Simulation summary

* Bi1 Ge1 Sb3 Te7 (P3m1): GGA-PBEsol (remark: doubtful: it includes the strain energy of another functional's geometry) heat of formation -0.15 eV per atom
* MoCoSi (F-43m): r²SCAN (remark: doubtful: it includes the strain energy of another functional's geometry) heat of formation -0.16 eV per atom
* N3 Ta1 Ti1 V1 (Imm2): LDA (remark: doubtful: it includes the strain energy of another functional's geometry) heat of formation -1.61 eV per atom
* CuPt-ordered Ga2AsSb: GGA-PBEsol heat of formation -0.18 eV per atom